When one impact of a neutral 25 eV Ar atom on α-cristobalite SiO2(101) with 4.9 Cl per nm² (incident along the normal, aimed at a point 0.1 Å from the highest Si atom, on a line that passes 0.79 Å from Cl 1.9 Å above the top and 0.10 Å from Si at the top, slab at 0 K) is calculated with r2SCAN (remark: not checked against measurements; one trajectory, not a mean), the energy of the relaxed post-impact slab and all outgoing species at rest, relative to the initial slab plus the isolated projectile is 4.66 eV.
When one impact of a neutral 25 eV Ne atom on pristine monoclinic HfO₂(1̄11) (incident along the normal, on a line that passes 0.80 Å from O 1.2 Å below the top and 1.59 Å from Hf 1.2 Å below the top, slab at 0 K) is calculated with RPBE on r2SCAN geometries (remark: not checked against measurements; one trajectory, not a mean), the post-impact energy change, relaxed slab holding the Ne plus departed species at rest, referenced to the pristine slab plus free projectile is 2.88 eV.
We ran PBEsol on r2SCAN geometries on one impact of a neutral 25 eV Ar atom on bare Si(111), with adatoms and rest atoms (2×2) (incident along the normal, on a line that passes 1.28 Å from Si 1.3 Å below the top and 1.35 Å from Si 1.8 Å below the top, slab at 0 K) (remark: not checked against measurements; not converged with the k-mesh; one trajectory, not a mean) and found that its energy of the relaxed post-impact slab and all outgoing species at rest, relative to the initial slab plus the isolated projectile is 4.32 eV.